1. Al2PAs (P3m1), +0.75% biaxial strain in the (0001) plane: r2SCAN meta-GGA lowest zone-center optical phonon frequency (negative if imaginary) 53.02 cm-1, ⟨ε_∞⟩ 7.788, n_∞ (orientational average) 2.791, birefringence n_∥ − n_⊥ relative to the optic axis -0.013